First-principles data

* trigonal ZrVSb (P$\bar{3}$m1), NM calculation: DFT-r2SCAN average volume per atom 19.3 Å3/atom